DFT results

- SnI2O6F2, phosphorus dopant on an oxygen site (site 1 of 3) in a sheet, sublattice concentration 1/18: WC (remark: doubtful) ionization potential 6.37 eV
- BaSbO2Cl [Cmcm, #63], (100) facet, 8.7 Å thick layer: DFT-r2SCAN ionization potential 5.90 eV
- IrAsTe [P21/c], (001) surface, 12.4 Å film: SCAN+rVV10 ionization potential 4.94 eV
- InGaSe3 [Cmc2_1, #36], freestanding sheet, 2L: r2SCAN+rVV10 ionization potential 6.46 eV